DFT results

r2SCAN+U gives rhombohedral F$_{6}$Tl$_{3}$V [R$\bar{3}$m, rhombohedral] a volume of 19 Å³ per atom.